At the LDA level, the (100) surface of Au4Ag5In in C2/m (21.7 Å film) (remark: doubtful: it includes the strain energy of another functional's geometry) shows a surface energy of 1.33 J m-2.
According to BEEF-vdW, the (110) facet of Ti3TaNb in C2/m (9.6 Å film) has a work function φ of 3.85 eV.
At the MS-PBEl level, a (11-20) slab of AlB2 (about 8 Å thick) shows a work function φ of 4.76 eV.
According to MACE-MPA-0 (machine-learned potential), Ga3B2NP4 in R3m has a volume per atom of 15.0 Å3/atom.
According to HSE06, the (11-20) surface of Sr2AgO2Br in R-3m (4.0 Å film) has a calculated minimum vertical band gap of 3.237 eV.
According to rev-vdW-DF2, a two-dimensional crystal of Cu2STe in P4mm (4 layers) (remark: doubtful) has a work function φ of 6.28 eV.
At the HSE06 level, the (100) facet of Sc6RuCo in I4/mmm (8.9 Å film) shows a density of states within about 0.2 eV of the Fermi energy of 0.532 states/eV per atom, a spin polarization near EF of 45.92 % and a maximum atom-resolved spin moment of 1.650 μB.
According to TM, a neutral Si-on-Ru antisite in LiTaRuSi in F-43m (32-atom cell) (remark: doubtful) has a M_tot per cell of 0.276 μB and a maximum atom-resolved spin moment of 0.029 μB.
According to PBEsol, K4ICl3 in Pm-3m has a polycrystalline longitudinal elastic wave velocity vl of 3.413 km s⁻¹, a speed of sound (shear waves, polycrystal) of 1.897 km s⁻¹ and a Debye temperature from elastic constants of 194.3 K.
According to GAM, a Sn_Hf^{0} center (next to 3 S and 3 Se) in Hf2SnS4Se2 in P3m1 (36-atom cell) has a calculated occupied-unoccupied gap of 0.000 eV.
According to r2SCAN+SOC, half-Heusler MgPdSb in F-43m has a density of states within about 0.2 eV of the Fermi energy of 0.391 states/eV per atom and a mean carrier speed at the Fermi energy of 8.302 10⁵ m/s.
According to r2SCAN, Ir substituting for Ge in Zr3GeO8 in I-42m (1 in 4) has a substitutional energy of 5.37 eV.
According to MACE-MPA-0 (machine-learned potential), an Au_Ta^{0} center in TaAu2Cu in P4/mmm (32-atom cell, from the pure elements) has a formation energy E_f of 0.87 eV.
At the r2SCAN level, a Cs_i^{0} center in CsF2 in I4/mmm (30-atom cell) shows a largest displacement of a host atom of 1.597 angstrom.
At the r2SCAN level, a two-dimensional crystal of TiMnS4 in P2/m (1 layer) shows a maximum atom-resolved spin moment of 3.041 μB.
According to r2SCAN, the (100) facet of CaCuBi in P4/nmm (11.3 Å film) has a surface energy of 0.68 J m-2.
At the r2SCAN level, the (101) surface of Sc5Au4In in P4/mmm (13.2 Å film) shows a surface energy of 1.45 J m-2.
At the MACE-MPA-0 (machine-learned potential) level, a neutral Rh vacancy in RhCoAl2 in Fm-3m (32-atom cell, from the pure elements) shows a formation energy E_f of 2.25 eV.
According to PBEsol, Al2B5N7 in R3m has an elastic constant C13 of 94.79 GPa, an elastic constant C33 of 808.1 GPa, an elastic constant C44 of 151.7 GPa, a Hill-averaged Poisson ratio of 0.219 and a HV (empirical estimate) of 31.06 GPa.
According to PBEsol, Ru2Ir3Co2 in C2/m has an E_form of 0.05 eV atom⁻¹.
At the EAM (force field) level, FeCoNi6 in Cmcm shows a volume per atom of 11.0 Å3/atom.
According to PBEsol, the (11-20) facet of InSn3 in P-6m2 (8.2 Å film) has a work function φ of 3.99 eV.
At the SCAN level, the (11-20) facet of ScAgSn in P-6m2 (4.7 Å film) (remark: doubtful: it includes the strain energy of another functional's geometry) shows a surface energy of 1.13 J m-2.
According to r2SCAN, Al4AsSb3 in P3m1 has a harmonic mean of the directional hole effective masses of 0.255 m_0.